Compound & Case & Method & Remark & Initial-state O 1s binding-energy shift (relative to its element's mean in the defect-free film) [eV] & Initial-state O 1s binding-energy shift (relative to the same atom without the defect) [eV] \\
\hline
amorphous In-Zn-O with In:Zn = 5:1 & O atom (bonded to 3 In and 1 Zn; 3.51 Å from the defect) at interstitial H (charge +1; as a hydroxyl; nearest metals Zn at 2.6 Å, In at 2.7 Å, Zn at 2.8 Å, In at 2.9 Å and In at 3.2 Å) & DFT-r2SCAN & not checked against measurements; a learned potential made the glass; without the cell's charged background, about 0.2 eV higher per unit of positive charge; with the core hole its sign may differ & 0.47 & 0.29 \\
amorphous mixed oxide of indium, gallium and zinc in the atomic proportions 10:1:1 & O atom (bonded to 4 In; 2.96 Å from the defect) at an O vacancy holding one H (charge -1; as H on metal; the missing O was bonded to 4 In; nearest metals In at 2.2 Å, In at 2.2 Å, In at 2.2 Å, In at 2.3 Å and In at 3.6 Å) & DFT-r2SCAN & not checked against measurements; a learned potential made the glass; it may ionize in a larger cell; metals trap two of the electrons, and in HSE06 such forms are almost never as stable as charge +1; without the cell's charged background, about 0.2 eV higher per unit of positive charge; with the core hole its sign may differ & -0.19 & -0.15 \\
amorphous InGaZnO$_{4}$ cooled from the melt at 3 K/ps & O atom (bonded to 1 In, 2 Ga and 1 Zn; 3.20 Å from the defect) at an O vacancy holding one H (charge +1; as H on metal; the missing O was bonded to 3 In; nearest metals In at 2.1 Å, In at 2.1 Å, In at 2.2 Å, Zn at 2.9 Å and Ga at 3.4 Å) & DFT-r2SCAN & not checked against measurements; a learned potential made the glass; without the cell's charged background, about 0.2 eV higher per unit of positive charge; with the core hole its sign may differ & 0.30 & 0.20 \\
amorphous In-Zn-O with In:Zn = 1:2 & O atom (bonded to 2 In and 1 Zn; 3.41 Å from the defect) at interstitial H (charge -1; as H on metal; nearest metals Zn at 1.6 Å, In at 2.3 Å, In at 2.5 Å, Zn at 2.8 Å and In at 3.1 Å) & DFT-r2SCAN & not checked against measurements; a learned potential made the glass; the structure isn't a minimum in HSE06; usually not the lowest form at this charge; includes a lasting rearrangement of the glass; without the cell's charged background, about 0.2 eV higher per unit of positive charge; with the core hole its sign may differ & -0.31 & 0.14 \\
amorphous mixed oxide of indium, gallium and zinc in the atomic proportions 1:1:2 & O atom (bonded to 3 Ga and 1 Zn; to 2 Ga and 1 Zn without the defect; 3.24 Å from the defect) at an O vacancy (charge 0; the missing O was bonded to 2 Ga and 1 Zn; nearest metals Ga at 1.6 Å, Ga at 1.6 Å, Zn at 2.4 Å, Zn at 3.2 Å and Zn at 3.6 Å) & DFT-r2SCAN & not checked against measurements; a learned potential made the glass; with the core hole its sign may differ & 0.42 & -0.07 \\
amorphous mixed oxide of indium, gallium and zinc in the atomic proportions 1:3:6 & O atom (bonded to 1 Ga and 3 Zn; 2.46 Å from the defect) at an O vacancy holding one H (charge -1; as H on metal; the missing O was bonded to 2 Ga and 2 Zn; nearest metals Ga at 1.3 Å, Zn at 1.8 Å, Zn at 2.0 Å, Zn at 3.1 Å and Ga at 3.6 Å) & DFT-r2SCAN & not checked against measurements; a learned potential made the glass; metals trap two of the electrons, and in HSE06 such forms are almost never as stable as charge +1; includes a lasting rearrangement of the glass; without the cell's charged background, about 0.2 eV higher per unit of positive charge; with the core hole its sign may differ & -0.20 & -0.37 \\
amorphous mixed oxide of indium, gallium and zinc in the atomic proportions 2:1:1 & O atom (bonded to 2 In and 2 Zn; 3.89 Å from the defect) at an O vacancy holding two H (charge +2; as one H on metal and a hydroxyl; the missing O was bonded to 4 In; nearest metals In at 2.0 Å, In at 2.3 Å, In at 2.4 Å, In at 2.7 Å and In at 3.6 Å) & DFT-r2SCAN & not checked against measurements; a learned potential made the glass; without the cell's charged background, about 0.2 eV higher per unit of positive charge; with the core hole its sign may differ & 0.43 & 0.20 \\
amorphous mixed oxide of indium, gallium and zinc in the atomic proportions 1:3:2 & O atom (bonded to 1 In and 3 Ga; to 1 In and 2 Ga without the defect; 3.71 Å from the defect) at an O vacancy holding one H (charge +1; as H on metal; the missing O was bonded to 3 Ga; nearest metals Ga at 1.7 Å, Ga at 2.0 Å, Ga at 2.2 Å, Ga at 3.5 Å and Ga at 3.5 Å) & DFT-r2SCAN & not checked against measurements; a learned potential made the glass; without the cell's charged background, about 0.2 eV higher per unit of positive charge; with the core hole its sign may differ & 0.28 & 0.28 \\
amorphous In-Ga-Zn oxide (In:Ga:Zn = 3:1:2) & O atom (bonded to 2 In, 1 Ga and 1 Zn; 2.87 Å from the defect) at an O vacancy holding one H (charge +1; as H on metal; the missing O was bonded to 3 In; nearest metals In at 2.0 Å, In at 2.0 Å, In at 2.2 Å, Ga at 3.5 Å and Zn at 3.7 Å) & DFT-r2SCAN & not checked against measurements; a learned potential made the glass; without the cell's charged background, about 0.2 eV higher per unit of positive charge; with the core hole its sign may differ & 0.32 & 0.22 \\
amorphous mixed oxide of indium, gallium and zinc in the atomic proportions 4:1:1 & O atom (bonded to 4 In; 3.46 Å from the defect) at interstitial H (charge -1; as a hydroxyl; nearest metals Ga at 2.4 Å, In at 2.6 Å, In at 2.7 Å, In at 2.8 Å and In at 3.2 Å) & DFT-r2SCAN & not checked against measurements; a learned potential made the glass; metals trap two of the electrons, and in HSE06 such forms are almost never as stable as charge +1; includes a lasting rearrangement of the glass; without the cell's charged background, about 0.2 eV higher per unit of positive charge; with the core hole its sign may differ & 0.10 & -0.08 \\
amorphous In-Zn-O with In:Zn = 2:1 & O atom (bonded to 2 In and 2 Zn; 3.42 Å from the defect) at an O vacancy (charge +2; the missing O was bonded to 1 In and 3 Zn; nearest metals Zn at 2.0 Å, Zn at 2.0 Å, Zn at 2.3 Å, In at 2.7 Å and In at 3.3 Å) & DFT-r2SCAN & not checked against measurements; a learned potential made the glass; without the cell's charged background, about 0.2 eV higher per unit of positive charge; with the core hole its sign may differ & 0.02 & 0.36 \\
amorphous Ga-Zn-O with Ga:Zn = 1:5 & O atom (bonded to 4 Zn; 3.51 Å from the defect) at interstitial H (charge -1; as a hydroxyl; nearest metals Zn at 2.4 Å, Zn at 2.4 Å, Zn at 2.4 Å, Ga at 2.9 Å and Zn at 2.9 Å) & DFT-r2SCAN & not checked against measurements; a learned potential made the glass; metals trap two of the electrons, and in HSE06 such forms are almost never as stable as charge +1; without the cell's charged background, about 0.2 eV higher per unit of positive charge; with the core hole its sign may differ & 0.64 & 0.07 \\
amorphous mixed oxide of indium, gallium and zinc in the atomic proportions 1:2:1 & O atom (bonded to 2 In and 2 Zn; 3.83 Å from the defect) at an O vacancy (charge +2; the missing O was bonded to 1 In and 2 Ga; nearest metals Ga at 2.1 Å, In at 2.4 Å, Ga at 2.5 Å, Ga at 3.2 Å and Ga at 3.4 Å) & DFT-r2SCAN & not checked against measurements; a learned potential made the glass; without the cell's charged background, about 0.2 eV higher per unit of positive charge; with the core hole its sign may differ & 0.19 & 0.17 \\
amorphous In-Ga-O with In:Ga = 1:5 & O atom (bonded to 1 In and 2 Ga; 3.37 Å from the defect) at an O vacancy (charge +2; the missing O was bonded to 4 Ga; nearest metals Ga at 2.2 Å, Ga at 2.2 Å, Ga at 2.5 Å, Ga at 2.7 Å and Ga at 3.5 Å) & DFT-r2SCAN & not checked against measurements; a learned potential made the glass; without the cell's charged background, about 0.2 eV higher per unit of positive charge; with the core hole its sign may differ & 0.66 & 0.34 \\
amorphous In-Zn oxide (In:Zn = 1:1) & O atom (bonded to 2 In and 2 Zn; 2.80 Å from the defect) at interstitial H (charge +1; as a hydroxyl; nearest metals Zn at 2.2 Å, Zn at 2.3 Å, In at 2.4 Å, Zn at 2.8 Å and In at 2.9 Å) & DFT-r2SCAN & not checked against measurements; a learned potential made the glass; without the cell's charged background, about 0.2 eV higher per unit of positive charge; with the core hole its sign may differ & 0.30 & 0.29 \\
amorphous mixed oxide of indium, gallium and zinc in the atomic proportions 2:1:2 & O atom (bonded to 2 Ga and 1 Zn; 3.02 Å from the defect) at an O vacancy holding two H (charge 0; as two H on metals; the missing O was bonded to 1 In, 1 Ga and 2 Zn; nearest metals Zn at 2.0 Å, Zn at 2.0 Å, Ga at 2.5 Å, In at 2.8 Å and Zn at 3.1 Å) & DFT-r2SCAN & not checked against measurements; a learned potential made the glass; includes a lasting rearrangement of the glass; with the core hole its sign may differ & 0.16 & -0.25 \\